DFT results

According to r2SCAN, Al2Ga2N2PAs in Amm2 (Amm2 order with 67% unlike pairs) has an energy relative to the Cm order of -3.905 meV/atom.